crystal; system; method; remark; result
atomic O on CH2CHCH2-precovered Mo(321) (2.7 CH2CHCH2/nm²); periodic surface cell of 1.11 square nanometres; rev-vdW-DF2; -; "net adsorbate charge (Bader partitioning of the electron density) -1.07 e; ΔΦ (after minus before adsorption) 0.05 eV; upper end of the adsorbate's harmonic vibrational spectrum 490 cm-1"
SiH3CH3 adsorbed on Si-terminated C54-TiSi2(111) precovered with 8.8 Si per nm²; 1.36 nm² cell; rev-vdW-DF2; -; "net adsorbate charge (Bader partitioning of the electron density) -0.03 e; ΔΦ (after minus before adsorption) -0.09 eV; upper end of the adsorbate's harmonic vibrational spectrum 3023 cm-1"
Si3H8 at Ni-terminated Ni2Si(100) (δ phase, b < a < c axis convention) precovered by 5.7 Cl per nm²; periodic surface cell of 1.05 square nanometres; rev-vdW-DF2; "an adsorbed state may be short-lived; it may split as it lands"; "net adsorbate charge (Bader partitioning of the electron density) 0.17 e; ΔΦ (after minus before adsorption) -0.45 eV; upper end of the adsorbate's harmonic vibrational spectrum 2172 cm-1"
OH on Si-terminated tetragonal WSi2(112) in the presence of preadsorbed oxygen (12.9 × 10¹⁴ atoms/cm²); periodic surface cell of 1.24 square nanometres; rev-vdW-DF2; "the surface itself rearranges; the layer rearranges into a higher form than its reference, and a lower one may exist; may include a further rebuilding of the surface"; "net adsorbate charge (Bader partitioning of the electron density) -0.79 e; ΔΦ (after minus before adsorption) -0.16 eV; upper end of the adsorbate's harmonic vibrational spectrum 3640 cm-1"
SiCl4 adsorbed on Ru/Si-terminated CsCl-type RuSi(110) precovered with 6.2 CO per nm²; periodic surface cell of 0.97 square nanometres; rev-vdW-DF2; -; "net adsorbate charge (Bader partitioning of the electron density) 0.00 e; ΔΦ (after minus before adsorption) -0.21 eV; upper end of the adsorbate's harmonic vibrational spectrum 601 cm-1"
Si3H8 adsorbed on Co/Si-terminated CoSi(100) precovered with 8.5 Cl per nm²; 1.17 nm² cell; rev-vdW-DF2; "the surface itself rearranges; it may split as it lands"; "net adsorbate charge (Bader partitioning of the electron density) 0.01 e; ΔΦ (after minus before adsorption) 0.02 eV; upper end of the adsorbate's harmonic vibrational spectrum 2166 cm-1"
Cr(CO)6 adsorbed on the clean m-HfO2(-111) surface; adsorbed without dissociation, 0.76/nm²; r²SCAN+rVV10; -; "Bader net charge on the adsorbed molecule or its fragments -0.21 e; ΔE_vac on adsorption 0.42 eV"
atomic H adsorbed on Ru(10-15) precovered with 0.6 cymene per nm²; 1.69 nm² cell, cymene: p-cymene; rev-vdW-DF2; the search may have missed a lower arrangement of the layer; "net adsorbate charge (Bader partitioning of the electron density) -0.29 e; ΔΦ (after minus before adsorption) 0.08 eV; upper end of the adsorbate's harmonic vibrational spectrum 1300 cm-1"